Simulation summary

DFT (PBEsol) predicts that monoclinic InBiNa2S4 [#10] has a low-frequency dielectric constant of 23.9.
HSE06 hybrid DFT predicts that triclinic Ta2BiInO8 [#2] (+1.6% biaxial strain parallel to (001), zero out-of-plane strain) has an average distance from each atom to its closest neighbor of 1.988 Å, a min. Bi–1NN distance of 2.207 Å and a longest Bi bond length in the first coordination shell of 2.996 Å.
r2SCAN meta-GGA predicts that tetragonal SnNi6Ta [#123] (ε_biax = +2% in the (110) plane) has an atomic volume of 12.6 Å3/atom.
QSGW predicts that ScSiTe3 [P-31m] has a computed direct band gap of 2.048 eV.